Computed values

Formula & Symmetry & Method & Result \\
\hline
monoclinic C1 N2 S2 Y6 & C2/m & r2SCAN & interband part of Im ε(ω) at a photon energy of 0.5 eV 24; interband part of Im ε(ω) at a photon energy of 0.75 eV 12; interband part of Im ε(ω) at a photon energy of 1 eV 11; interband part of Im ε(ω) at a photon energy of 1.25 eV 10; interband part of Im ε(ω) at a photon energy of 1.5 eV 8.0; interband part of Im ε(ω) at a photon energy of 2 eV 7.4 \\
rhombohedral B1 Bi1 Hf2 & R$\bar{3}$m & r2SCAN & interband part of Im ε(ω) at a photon energy of 0.5 eV 20; interband part of Im ε(ω) at a photon energy of 0.75 eV 22; interband part of Im ε(ω) at a photon energy of 1 eV 22; interband part of Im ε(ω) at a photon energy of 1.25 eV 24; interband part of Im ε(ω) at a photon energy of 1.5 eV 24; interband part of Im ε(ω) at a photon energy of 2 eV 23 \\
tetragonal Ga2 Mn1 Zr1 & P4/mmm & r2SCAN & interband part of Im ε(ω) at a photon energy of 3 eV 15; interband part of Im ε(ω) at a photon energy of 5 eV 11 \\
monoclinic As2 Sc6 Se3 Te1 & C2/m & r2SCAN & interband part of Im ε(ω) at a photon energy of 0.5 eV 72; interband part of Im ε(ω) at a photon energy of 0.75 eV 25; interband part of Im ε(ω) at a photon energy of 1 eV 8.9; interband part of Im ε(ω) at a photon energy of 1.25 eV 6.4; interband part of Im ε(ω) at a photon energy of 1.5 eV 4.7; interband part of Im ε(ω) at a photon energy of 2 eV 3.6 \\